BaEuF2I2 [P4mm] by r2SCAN+rVV10 => mean Bader basin volume (Ba) 24.4 Å³, mean Bader basin volume (Eu) 20.3 Å³, mean Bader basin volume (I) 44.2 Å³, mean Bader basin volume (F) 14.0 Å³